First-principles data

With GGA-PBEsol, we obtain for Al5BN6 (space group P3m1) an E_f of -1.30 eV per atom.
With PET-OMat-S (machine-learned potential), we obtain for Ni3Ag (space group Fm-3m) an E_f of 0.28 eV per atom.